r2SCAN+rVV10 shifted to the HSE06 gap run on Ba2P2Se6 in R-3 finished: calculated absorption onset relative to the band gap = 0.40 eV, direct-transition absorption onset at α = 10 × 10⁴ cm⁻¹ = 3.21 eV, absorption coefficient at 589 nm from direct transitions = 0.00 per μm, ideal solar cell efficiency η (thickness L = 0.5 μm, direct absorption) = 10.7 %